Computed values

Q: What does r2SCAN with HSE06 band edges give for the interface between Hf₅Ge₃ and InGaP₂ (001) (remark: this method failed its lab check)?
A: The n-SBH is 0.87 eV and the p-SBH is 0.87 eV.

Task: estimate the r2SCAN+rVV10 with HSE06 band edges result for a film of Pd (110) on InS (100) (remark: this method failed a lab check: a barrier's change between two metals on one substrate).
Answer: n-SBH 0.34 eV and p-SBH 1.54 eV

Q: What does r2SCAN with HSE06 band edges give for the interface between HfPd₃ and Ga₂AsP (110) (remark: this method failed its lab check)?
A: The n-SBH is 1.03 eV and the p-SBH is 0.77 eV.

Q: What does r2SCAN+rVV10 with HSE06 band edges give for a film of AuSn (101̄1) on YNiBi (110) (remark: this method failed a lab check: a barrier's change between two metals on one substrate)?
A: The n-SBH is 0.24 eV and the p-SBH is -0.03 eV.

Q: What does r2SCAN+rVV10 with HSE06 band edges give for a film of V₃Sb (100) on Cs₂S₃ (010) (remark: this method failed a lab check: a barrier's change between two metals on one substrate)?
A: The n-SBH is 1.38 eV and the p-SBH is 1.03 eV.

Task: estimate the r2SCAN+rVV10 with HSE06 band edges result for the interface between Pt (001) and litharge-structured PbO (001).
Answer: n-SBH 0.92 eV
In the lab, Pt on PbO shows a Schottky barrier for electrons of 0.95 eV (300 K).

Task: estimate the r2SCAN+rVV10 with HSE06 band edges result for a film of Mo (100) on Ba₃SiO₅ (001) (remark: this method failed a lab check: a barrier's change between two metals on one substrate).
Answer: n-SBH 2.47 eV and p-SBH 2.47 eV

Task: estimate the r2SCAN with hybrid band edges result for a-TiZrO₄ in contact with Ge (remark: a learned potential made the glass; this method failed its lab check).
Answer: CBO (TiZrO₄ relative to Ge) 1.572 eV and VBO (barrier for holes) 2.846 eV

Q: What does r2SCAN with hybrid band edges give for a-Nb₀.₉Si₀.₁O₂.₄₅ in contact with 4H-SiC (remark: a learned potential made the glass; this method failed a lab check: barrier for electrons)?
A: The CBO (Nb₀.₉Si₀.₁O₂.₄₅ relative to 4H-SiC) is -0.428 eV.

Task: estimate the r2SCAN with HSE06 band edges result for the interface between RhBi and Ge (001) (remark: this method failed its lab check).
Answer: n-SBH 0.64 eV and p-SBH 0.01 eV

Q: What does r2SCAN+rVV10 with HSE06 band edges give for a film of PdAs₂ (110) on cubic HfO₂ (110) (remark: this method failed a lab check: a barrier's change between two metals on one substrate)?
A: The n-SBH is 1.54 eV and the p-SBH is 3.89 eV.

Task: estimate the r2SCAN+rVV10 with HSE06 band edges result for a film of Nb (100) on MgO (100) (remark: this method failed a lab check: a barrier's change between two metals on one substrate).
Answer: n-SBH 2.05 eV and p-SBH 4.64 eV